* monoclinic HfO2(001) on amorphous SiO2, Hf atom (bonded to 6 O at 1.95 to 2.23 Å and 1 H at 2.43 Å; bonded to the added H; 1.1 Å into the monoclinic HfO2 from the interface) at interstitial H (charge -1; 0.8 Å into the amorphous SiO2 from the interface) in a stack: hybrid DFT (HSE06) (remark: one small model of the interface) intrinsic-atomic-orbital (IAO) charge of Hf (ground state) 1.54 e